Simulation summary

Crystal	Symmetry	Case	Method	Remark	Electron affinity [eV]
tetragonal Li₂HgSiSe₄	No. 121	(100) face, d_slab = 5.7 Å	LDA	-	3.98
hexagonal AuCoS₂	No. 194	(112̄0) face, d_slab = 8.3 Å	HSEsol	-	5.17
rhombohedral Ca₄N₂ClI	No. 166	(112̄0) face, d_slab = 5.5 Å	r²SCAN	-	2.08
tetragonal TiPtO₄	No. 109	(110) face, d_slab = 13.8 Å	HSE06	-	6.13
Sn3O4	Pbam	(100) surface, 18.2 Å film	r²SCAN	-	4.20
SrSn₂Se₃	-	(010)-cut slab, slab thickness of about 11 Å, indexed in the ordered cell, Se atoms nearest the surface replaced with S	r²SCAN	doubtful: this method may have relaxed the cell to another structure than the given one	3.43
La2STe2	Cmc21	(100) surface, 9.0 Å film	N12-SX	-	2.81
Cs2K2OsO4	C2/m	(010) surface, 9.6 Å film	r²SCAN	-	2.26
ordered Sn₀.₅Ge₀.₅Se₂	-	two-dimensional structure	r²SCAN	-	5.50
monoclinic Sr₅N₂Se₂	No. 12	(110) face, d_slab = 9.2 Å	r²SCAN	-	2.57
tetragonal ordered In₀.₂Al₀.₈Sb	No. 119	(100) face, d_slab = 6.6 Å	r²SCAN	-	4.77
orthorhombic Sn₂ZnO₃	No. 59	two-dimensional structure, 1 ML	HSE06+D3	-	2.26